Simulation summary

G0W0 from r2SCAN gives parascandolaite (potassium magnesium fluoride) (gap: G0W0) a calculated smallest direct gap from G₀W₀, neglecting the electron–hole interaction of 12.75 eV.
G0W0 from r2SCAN gives KYBeF6 (space group P2_1/m) (gap: G0W0) a calculated smallest direct gap from G₀W₀, neglecting the electron–hole interaction of 12.44 eV.
derived from G0W0 from r2SCAN gives GaOF (space group Pnma) a calculated smallest direct gap from G₀W₀, neglecting the electron–hole interaction of 5.92 eV.
derived from G0W0 from r2SCAN predicts that AuGaI4 (space group P2/c) has a calculated smallest direct gap from G₀W₀, neglecting the electron–hole interaction of 3.40 eV.